Task: estimate the r2SCAN result for Li₃Pu₂ZrS₆ (C2/m, #12).
Answer: plutonium 6d occupation number per atom 2.0, plutonium 5f occupation number per atom 5.4, occupied Pu 5f band centre relative to EF -1.00 eV, zirconium 4d occupation number per atom 2.6, sulfur 3p occupation number per atom 4.7 and occupied S 3p band centre relative to EF -4.01 eV

Task: estimate the r2SCAN+rVV10 result for TaNbS₄ (Pm, #6).
Answer: tantalum 5d occupation number per atom 3.8, niobium 4d occupation number per atom 4.0, sulfur 3p occupation number per atom 4.4 and band center ε_3p − E_VBM of occupied S states -3.06 eV

Task: estimate the r2SCAN result for FeNi₅Al₂ (Pbam, #55).
Answer: iron 3d occupation number per atom 6.6, occupied Fe 3d band centre relative to EF -3.30 eV, nickel 3d occupation number per atom 8.9, occupied Ni 3d band centre relative to EF -2.14 eV, aluminum 3p occupation number per atom 2.5 and occupied Al 3p band centre relative to EF -4.34 eV

Task: estimate the r2SCAN result for Fr₃NaCd₂F₉ (P3̄m1, #164).
Answer: cadmium 4d occupation number per atom 9.8, occupied Cd 4d band centre relative to EF -5.47 eV, fluorine 2p occupation number per atom 5.7 and occupied F 2p band centre relative to EF -1.38 eV

Task: estimate the r2SCAN result for Mg₆Ga₁₀Al (P3̄1m, #162).
Answer: gallium 4s occupation number per atom 1.4, occupied Ga 4s band centre relative to EF -5.73 eV, gallium 4p occupation number per atom 2.4, occupied Ga 4p band centre relative to EF -3.41 eV, aluminum 3p occupation number per atom 2.3 and occupied Al 3p band centre relative to EF -3.80 eV

Q: What does r2SCAN+rVV10 give for Cs₂TlScS₄ (Fddd, #70)?
A: The cesium 5p occupation number per atom is 6.0, the band center ε_5p − E_VBM of occupied Cs states is -7.40 eV, the thallium 6s occupation number per atom is 1.1, the band center ε_6s − E_VBM of occupied Tl states is -6.29 eV, the thallium 6p occupation number per atom is 1.6 and the scandium 3d occupation number per atom is 1.7.

Task: estimate the r2SCAN+U+rVV10 result for MgNiCo₅O₁₂ (P1, #1).
Answer: nickel 3d occupation number per atom 8.0, band center ε_3d − E_VBM of occupied Ni states -3.80 eV, cobalt 3d occupation number per atom 7.0, band center ε_3d − E_VBM of occupied Co states -2.87 eV, oxygen 2p occupation number per atom 4.9 and band center ε_2p − E_VBM of occupied O states -3.22 eV

Task: estimate the r2SCAN result for Gd6TcO12 (R-3).
Answer: gadolinium 5d occupation number per atom 1.2, band center ε_5d − E_VBM of occupied Gd states -3.28 eV, gadolinium 4f occupation number per atom 7.1, band center ε_4f − E_VBM of occupied Gd states -2.98 eV, technetium 4d occupation number per atom 4.3 and band center ε_4d − E_VBM of occupied Tc states -5.18 eV

Q: What does r2SCAN give for Mg₄PdBi (C2/c, #15)?
A: The palladium 4d occupation number per atom is 9.7, the occupied Pd 4d band centre relative to EF is -3.52 eV, the bismuth 6s occupation number per atom is 1.9, the occupied Bi 6s band centre relative to EF is -11.45 eV, the bismuth 6p occupation number per atom is 4.7 and the occupied Bi 6p band centre relative to EF is -3.04 eV.

Task: estimate the r2SCAN result for HfZr₂Bi (I4̄, #82).
Answer: hafnium 5d occupation number per atom 3.0, occupied Hf 5d band centre relative to EF -1.49 eV, zirconium 4d occupation number per atom 3.1, occupied Zr 4d band centre relative to EF -1.45 eV, bismuth 6s occupation number per atom 1.5 and occupied Bi 6s band centre relative to EF -11.95 eV

Task: estimate the r2SCAN result for YCu₁₁Al (C2/m, #12).
Answer: yttrium 4d occupation number per atom 2.2, occupied Y 4d band centre relative to EF -2.90 eV, copper 3d occupation number per atom 9.8, occupied Cu 3d band centre relative to EF -3.19 eV, aluminum 3p occupation number per atom 2.9 and occupied Al 3p band centre relative to EF -3.75 eV

Task: estimate the r2SCAN+U result for NpTaO₄ (P2/c, #13).
Answer: oxygen 2p occupation number per atom 4.8 and band center ε_2p − E_VBM of occupied O states -5.00 eV